Relaxed structures from a DFT study of the reaction Si3H8* → SiH3SiH2SiH2* + H* on Co/Si-terminated CoSi(100) precovered with 3.4 CH2CHCH2 per nm²

They can include metastable forms and reference structures, such as a clean host or a free molecule. Learned potentials proposed many of the starting structures, and made any amorphous part.

A slab (C12Co48H20Si48), relaxed in rev-vdW-DF2 with the first 48 atoms held:
128
Lattice="12.4992 0 0 -3.1248 9.3744 0 0 0 25" pbc="T T F"
Co 0 2.219 6
Co 6.25 2.219 6
Co 3.125 5.344 6
Co 9.374 5.344 6
Co 0 8.469 6
Co 6.25 8.469 6
Si 0.983 0 6.055
Si 7.232 0 6.055
Si 4.107 3.125 6.055
Si 10.357 3.125 6.055
Si 0.983 6.25 6.055
Si 7.232 6.25 6.055
Si 4.687 0.58 6.874
Si 10.937 0.58 6.874
Co 2.468 1.562 6.929
Co 8.718 1.562 6.929
Si 1.562 3.704 6.874
Si 7.812 3.704 6.874
Co -0.657 4.687 6.929
Co 5.593 4.687 6.929
Si -1.562 6.829 6.874
Si 4.687 6.829 6.874
Co 2.468 7.812 6.929
Co 8.718 7.812 6.929
Co 4.687 2.468 8.21
Co 10.937 2.468 8.21
Co 1.562 5.593 8.21
Co 7.812 5.593 8.21
Co -1.562 8.718 8.21
Co 4.687 8.718 8.21
Si 0.58 1.562 8.264
Si 6.829 1.562 8.264
Si 3.704 4.687 8.264
Si 9.954 4.687 8.264
Si 0.58 7.812 8.264
Si 6.829 7.812 8.264
Co 5.344 0 9.139
Co 11.594 0 9.139
Si 3.125 0.983 9.084
Si 9.374 0.983 9.084
Co 2.219 3.125 9.139
Co 8.469 3.125 9.139
Si 0 4.107 9.084
Si 6.25 4.107 9.084
Co -0.906 6.25 9.139
Co 5.344 6.25 9.139
Si 3.125 7.232 9.084
Si 9.374 7.232 9.084
Co 0.017 2.238 10.429
Co 6.276 2.228 10.409
Co 3.129 5.332 10.41
Co 9.393 5.346 10.422
Co 0.019 8.487 10.418
Co 6.27 8.492 10.414
Si 0.987 0.024 10.476
Si 7.24 0.015 10.489
Si 4.105 3.116 10.493
Si 10.36 3.119 10.512
Si 0.975 6.233 10.489
Si 7.233 6.238 10.487
Si 4.71 0.553 11.291
Si 1.574 3.68 11.329
Si 7.826 3.679 11.344
Co 5.601 4.645 11.317
Si -1.535 6.813 11.297
Si 4.69 6.822 11.266
Co 2.487 7.768 11.281
Co 8.713 7.805 11.309
Si 10.956 0.544 11.358
Co 2.479 1.543 11.384
Co 8.72 1.553 11.367
Co -0.659 4.659 11.405
Co -1.519 8.728 12.541
Co 4.739 2.431 12.565
Co 10.962 2.403 12.607
Co 1.562 5.586 12.584
Co 7.829 5.581 12.587
Co 4.754 8.732 12.57
Si 9.97 4.635 12.841
Si 3.714 4.665 12.82
Si 0.6 7.802 12.805
Si 6.869 7.802 12.829
Si 0.598 1.521 12.878
Si 6.86 1.574 12.862
Co 5.321 6.224 13.321
Co 2.291 9.269 13.347
Si 9.477 7.118 13.385
Si 3.226 7.152 13.423
Co 8.516 3.034 13.531
Co 2.278 3.055 13.482
Co -0.915 6.228 13.513
Si 3.289 0.856 13.592
Si 0.103 3.974 13.635
Si 6.261 4.083 13.58
Co 8.575 9.175 13.565
Si 9.421 0.921 13.654
C 2.78 3.601 15.418
C -0.222 5.785 15.433
C 9.431 0.212 15.463
C 11.95 0.276 15.547
C 3.087 1.053 15.508
C 2.262 2.299 15.478
C 7.576 2.953 15.474
C 8.854 3.514 15.516
H 3.849 3.763 15.521
C 6.339 3.795 15.489
C -0.319 4.294 15.5
H 0.778 6.221 15.526
C -1.328 6.641 15.529
C 7.643 8.898 15.458
H 5.468 8.885 15.569
H 11.859 1.353 15.718
H 7.448 1.894 15.71
H 1.215 2.169 15.746
H 11.156 3.981 15.709
H 2.175 4.448 15.735
H 8.943 4.591 15.679
H -1.163 7.7 15.726
H 7.671 7.833 15.713
H 4.086 1.199 15.947
H 9.686 2.911 15.875
H 5.488 3.247 15.904
H 10.218 6.247 15.898
H -2.759 9.192 15.925
H 2.59 0.216 16.014
H 6.474 4.741 16.035
H 0.349 3.841 16.247
H 9.368 0.967 16.262
